DFT results

At the TASK level, an O vacancy near the interface of orthorhombic Hf0.5Zr0.5O2(100) on amorphous SiO2 (3.0 Å into the amorphous SiO2 from interface 1, at a site bonded to 2 Si) (remark: one site in one model; a metastable level in HSE06; the same calculation in HSE06 missed its lab check) shows a Fermi energy, from the orthorhombic Hf₀.₅Zr₀.₅O₂ VBM, at which charge states +2 and +1 are equally stable of 1.85 eV and a Fermi energy, from the orthorhombic Hf₀.₅Zr₀.₅O₂ VBM, at which charge states +1 and 0 are equally stable of 1.94 eV.